First-principles data

r2SCAN gives SnPd₂Ge (#31) a D(E) averaged from about 0.4 eV below to about 0.4 eV above EF of 0.252 states/eV per atom.

PET-MAD-S 1.6 (machine-learned potential) predicts that the (001) surface of rutile MgF2 (P42/mnm) (6.0 Å film) has an E_surf of 1.10 J m⁻².

LDA gives a neutral Ru vacancy in ZnRuB₄ (#25) (supercell size: 24 atoms) a D(E) averaged from about 0.4 eV below to about 0.4 eV above EF of 0.356 states/eV per atom.

PBEsol gives NiPtSi₂(100) (#31) (d_slab = 3.5 Å) an E_surf of 1.67 J m⁻².

PBEsol predicts that a neutral Li vacancy in Ga₂PdLi (#225) (supercell size: 32 atoms) has an average nearest-neighbor outward relaxation at the defect site of -0.120 Å and a greatest distance moved by any host atom of 0.120 Å.

LDA predicts that RuSc₃C₄(100) (#71) (d_slab = 6.6 Å) (remark: doubtful: it includes the strain energy of another functional's geometry) has an E_surf of 2.61 J m⁻².

WC predicts that a neutral Si vacancy in α-cristobalite silica (supercell size: 24 atoms) has a net magnetic moment of the simulation cell (spin only) of 4 μ_B and a largest atomic spin magnetic moment of 0.559 μ_B.

PBE predicts that a neutral B-on-Al antisite (site 2 of 2) in AlB2As2P (P3m1) (48-atom cell, from the pure elements) (remark: doubtful: it includes the strain energy of another functional's geometry) has an E_f of 0.06 eV.

LDA gives MoTiN₂(101̄0) (#164) (d_slab = 9.9 Å) a WF of 4.54 eV.

PET-OMat-S (machine-learned potential) predicts that a Sn dopant on an In site (site 3 of 4) in AlGaIn₄As₆ (#156) (1/12 substitution) has a substitution energy E_sub of 0.44 eV.

optB88-vdW gives a Ta dopant on a Nb site in NbYB₄ (#47) (1/4 substitution) a D(E) averaged from about 0.4 eV below to about 0.4 eV above EF of 0.145 states/eV per atom.

LDA gives SnHfSe₂Te₂ (#6) a D(E) averaged from about 0.2 eV below to about 0.2 eV above EF of 0.288 states/eV per atom.